Simulation summary

Q: What does MS-PBEl give for an Ir-for-Sr substitution (Ir_Sr) (6-fold site) in Sr3SiO5 (P4/ncc, tetragonal) (1 in 12)?
A: The total spin magnetic moment of the cell is 1 μB and the largest on-site spin moment is 0.730 μB.

Task: estimate the MACE-MPA-0 (machine-learned potential) result for As substituting for Sn (4-fold site) in Sr2Mg4Sn3Ge (C222) (1 in 9).
Answer: substitution energy E_sub -0.6 eV

Task: estimate the vdW-DF-cx result for neutral antisite Ge on the P sublattice (Ge_P) in YFe2GeP (I4mm, tetragonal) (25-atom cell, from the pure elements) (remark: doubtful: it includes the strain energy of another functional's geometry).
Answer: defect formation energy 1.7 eV

Task: estimate the PET-OMat-S (machine-learned potential) result for IrFe8 (I4/mmm, tetragonal).
Answer: stiffness matrix element C44 159.4 GPa, largest normal-mode wavenumber at the simulation cell's Brillouin-zone center 242.7 cm^-1, Poisson's ratio from the Hill-averaged bulk and shear moduli -0.080, longitudinal wave velocity of the polycrystalline aggregate 4.079 km/s, speed of sound (shear waves, polycrystal) 2.989 km/s and Debye temperature derived from elastic moduli 429.2 K

Q: What does PET-OMat-S+D3(BJ) (machine-learned potential) give for CsAlH2 (Cmcm)?
A: The Voigt–Reuss–Hill shear modulus is 8.18 GPa, the modulus of elasticity (Hill average) is 21.16 GPa, the Poisson's ratio from the Hill-averaged bulk and shear moduli is 0.294, the longitudinal wave velocity of the polycrystalline aggregate is 3.105 km/s, the speed of sound (shear waves, polycrystal) is 1.677 km/s and the Debye temperature derived from elastic moduli is 195.6 K.

Q: What does HSEsol give for a (100)-cut slab of Ti2Pt2In (about 7 Å thick (on the ordered crystal's own axes), with Au for the outermost Pt)?
A: The theoretical electronic band gap is 0.0 eV.

Task: estimate the evGW0@PBEsol result for neutral antisite As on the P sublattice (As_P) in B2PAs (Cm, monoclinic) (under +1.2% of biaxial strain in the (10-10) plane ({211} on the underlying cubic axes), 36-atom cell).
Answer: theoretical widest DOS gap near the Fermi level EF 1.403 eV and theoretical E_gap (HOMO-LUMO) 1.403 eV

Task: estimate the HISS result for a sheet of C2N2H5Cl (Cmc21) (1 layer).
Answer: theoretical electronic band gap 7.3 eV

Q: What does HSE06 give for B substituting for C in Hf2CN (R3m) (1 in 7)?
A: The density of states within about 0.4 eV of the Fermi energy is 0.274 states/eV per atom.

Task: estimate the DSH result for NaFeSe2O8 (C2/m).
Answer: theoretical widest DOS gap near the Fermi level EF 5.869 eV, theoretical E_gap (HOMO-LUMO) 5.869 eV and largest on-site spin moment 4.413 μB

Q: What does LDA give for neutral antisite Te on the Hg sublattice (Te_Hg) in CsNaHgTe2 (I-4m2, tetragonal) (45-atom cell, from the pure elements) (remark: doubtful: it includes the strain energy of another functional's geometry)?
A: The defect formation energy is 1.0 eV.

Q: What does PBEsol give for HgTl (110) (Pm-3m, cubic) (13.3 Å film) (remark: doubtful)?
A: The vacuum work function is 3.8 eV.